Calculated properties

[r²SCAN] NaAl22As13Te14(110) surface (space group F-43m): ionization potential = 4.93 eV